SnSi2 (I41/amd), (101) surface, 12.0 Å film, hydrogen-capped
functional: PBEsol
EA: 3.8 eV

alpha-BiB<sub>3</sub>O<sub>6</sub> (C2, No. 5), neutral O vacancy (site 1 of 3), 30-atom cell, from the pure elements
functional: r2SCAN
remark: doubtful: it includes the strain energy of another functional's geometry
E<sub>form</sub>: 6.4 eV

rhombohedral ordered In<sub>0.5</sub>Ga<sub>0.5</sub>P (R-3m, No. 166), (11-20) surface plane, 3.8 Å film
functional: PET-OMat-S (machine-learned potential)
specific surface energy: 0.3 J/m^2

orthorhombic PdSr<sub>2</sub>O<sub>3</sub> (Immm, No. 71), (001) surface plane, 12.7 Å film
functional: PBEsol
specific surface energy: 0.7 J/m^2

InGaSe2 (Cm), sheet, 2 layers
functional: rVV10
remark: doubtful
ionization energy: 5.3 eV

Ni6CuIn2Au3 (Pmm2)
functional: PBE
DOS within ~0.4 eV of E<sub>F</sub>: 0.799 states/eV per atom

rhombohedral GaIn<sub>2</sub>ScN<sub>4</sub> (R-3m, No. 166), (11-20) surface plane, 6.4 Å film
functional: PBEsol
calculated VBM–CBM gap: 0.0 eV

monoclinic SnGeSi<sub>4</sub>O<sub>12</sub> (C2, No. 5)
functional: rigid-ion Morse (force field)
bulk modulus: 26 GPa